According to DFT-PBEsol, a Cd substitutional on Ti (Cd_Ti) in CaTi2O4 [Cmcm] (1 in every 12 substituted) has a density of states N(E) averaged over approximately E_F ± 0.4 eV of 0.406 states/eV per atom. According to r2SCAN+rVV10, a (100)-oriented Mn2ZrGe2 surface [I4/mmm] (3.8 Å thick film) has an E_vac − E_F of 4.50 eV. According to PET-OMat-S (machine-learned potential), C substituting for B in YB6 [Pm-3m] (1 in 24) has a ΔE_sub of 1.16 eV. At the DFT-HSE06 level, La2GdAl3F18 [Immm] shows a magnetization M of 0.29 μB/atom.